First-principles data

Crystal & Space group & Theory & Remark & E$_{f}$ [eV per atom] \\
\hline
Ta2Nb3Ru & Cmmm & optB88-vdW & doubtful: it includes the strain energy of another functional's geometry & -0.16 \\